DFT results

Crystal & Space group & System & Method & Result \\
\hline
Cs2ThCl6 & P-3m1 & - & r2SCAN+rVV10 & D$_{calc}$ 4.01 g/cc; energy above the lowest-energy combination of other phases -80 meV per atom; E$_{coh}$ 4.31 eV per atom \\
LiBiO$_{2}$ & No. 49 & - & DFT-r2SCAN & D$_{calc}$ 7.17 g/cc; energy above the lowest-energy combination of other phases 6 meV per atom; E$_{coh}$ 3.98 eV per atom \\
BaNbVO$_{6}$ & No. 7 & - & DFT-r2SCAN & piezoelectric d coefficient for hydrostatic loading 18.7 pC/N; maximum shear piezoelectric coefficient 45.0 pC/N; max. thickness-shear k² 19.3 % \\
ScBC & No. 187 & - & DFT-r2SCAN & net magnetic moment μ 0.0 Bohr magnetons per atom \\
HfAuAl & No. 62 & - & a learned potential, quasi-harmonic to first order, on a structure that the potential relaxed and DFT didn't & average linear thermal expansion coefficient at 300 K (machine-learning potential) 9.9 ×10⁻⁶ K⁻¹; MLIP-predicted mean CLTE, 300 K to 1000 K 10.3 ×10⁻⁶ K⁻¹; average Grüneisen parameter at 300 K from a machine-learning potential 2.02; thermal pressure coefficient at 300 K from a machine-learning potential 4.39 MPa/K; MLIP-predicted coefficient of thermal expansion α$_{a}$ at 300 K 8.8 ×10⁻⁶ K⁻¹; b-axis CTE at 300 K (ML potential) 11.3 ×10⁻⁶ K⁻¹ \\
Rb$_{2}$ZrOS$_{2}$ & No. 63 & - & r2SCAN+rVV10 & enthalpy of formation -2.0 eV per atom \\
Sc$_{2}$BeAl & No. 225 & - & DFT-r2SCAN & enthalpy of formation -0.3 eV per atom \\
MnAs2O6 & P-31m & - & r2SCAN+U & net magnetic moment μ 0.0 Bohr magnetons per atom \\
NaBa$_{2}$Au$_{3}$ & No. 164 & - & DFT-r2SCAN & net magnetic moment μ 0.0 Bohr magnetons per atom \\
Zr$_{2}$CuSb$_{3}$ & No. 115 & - & r2SCAN+rVV10, for the best-conducting or the mean polarisation & lowest plasmon energy for the electric field along the most conductive direction or averaged over directions 16.94 eV \\
Tl2Te3 & Pnma & - & r2SCAN, of the electrons alone, at long wavelengths & index of refraction (n) 4.075; birefringence 1.442 \\
Lu$_{5}$YNiCu$_{3}$ & No. 99 & - & DFT-r2SCAN & D$_{calc}$ 9.48 g/cc; energy above the lowest-energy combination of other phases 38 meV per atom; E$_{coh}$ 4.43 eV per atom; DOS(E$_{F}$) 0.70 per eV per atom \\
PtGe2Se4 & P2/m & - & DFT-r2SCAN & atomic volume 27 A^3/atom \\
RhIrPt & No. 62 & - & DFT-r2SCAN & net magnetic moment μ 0.0 Bohr magnetons per atom \\
NaCl-type ScSe & - & - & linear response in PBEsol & electron-phonon coupling parameter λ$_{el}$-ph 0.96 \\
CsTl$_{3}$(TeO$_{3}$)$_{2}$ & No. 4 & - & r2SCAN+rVV10 & atomic volume 22 A^3/atom \\
VCrSi$_{4}$ & No. 22 & - & DFT-r2SCAN & D$_{calc}$ 4.92 g/cc; energy above the lowest-energy combination of other phases 51 meV per atom; E$_{coh}$ 4.79 eV per atom; DOS(E$_{F}$) 0.17 per eV per atom \\
NiHfS$_{2}$ & No. 156 & temperature: 600, doping: 21 & a constant relaxation time in r2SCAN with spin-orbit coupling & Seebeck coefficient at 600 K and an electron concentration of 10²¹ cm⁻³ in the constant relaxation time approximation -159 uV/K; thermoelectric power for 10²¹ holes/cm³ at 600 K assuming a constant relaxation time 44 uV/K \\
ThNi$_{4}$Ge$_{12}$ & No. 204 & - & DFT-r2SCAN & net magnetic moment μ 0.0 Bohr magnetons per atom \\
Na$_{2}$TiF$_{6}$ & No. 150 & - & GW (G₀W₀@r2SCAN) & computed band gap 9.8 eV \\
K$_{3}$Nb$_{2}$V$_{3}$O$_{14}$ & No. 157 & - & DFT-r2SCAN & net magnetic moment μ 0.0 Bohr magnetons per atom \\
NaZnF3 & Pnma & - & DFT-r2SCAN & D$_{calc}$ 4.18 g/cc; energy above the lowest-energy combination of other phases -14 meV per atom; E$_{coh}$ 3.81 eV per atom \\
CdSn4Te5 & R-3m & - & r2SCAN+rVV10 & net magnetic moment μ 0.0 Bohr magnetons per atom \\
ScHCl & No. 166 & - & DFT-r2SCAN & D$_{calc}$ 2.82 g/cc; energy above the lowest-energy combination of other phases -73 meV per atom; E$_{coh}$ 4.12 eV per atom; DOS(E$_{F}$) 0.19 per eV per atom \\